When monoclinic GeO8SiSn2 (Pm, monoclinic) is calculated with RPBE, the theoretical band gap is 1.29 eV.
We ran rev-vdW-DF2 on a nanosheet of rhombohedral BaClPSn (R3m, rhombohedral) (layer count 4) and found that its cleavage energy is 0.39 J/m2.
We ran r2SCAN+rVV10 on the (001) surface of Pt2Mo-type VNi2 (Immm) (11.3 Å film) (remark: doubtful: it includes the strain energy of another functional's geometry) and found that its surface energy is 3.31 J/m2.
When a (100) slab of tetragonal O2Zr (7.2 Å thin film) is calculated with PBE0@PBE, the theoretical smallest direct gap is 6.142 eV. Experiment gives O2Zr (tetragonal, P42/nmc) a smallest direct gap of 5.87 eV (film, nanostructure, 5 nm layers in Al2O3 nanolaminate, Al2O3 absorption subtracted, optical transmission and reflection).